PBEsol+DMFT at 600 K with a fixed double counting predicts that Ta3WMn4 [Im-3m] (double counting: fixed, bands: pbesol, kelvin: 600) has a magnetic-ion contribution to the states at the poorer edge of the DMFT gap (0 if there is no gap or a wide band sets it) of 0.00 %.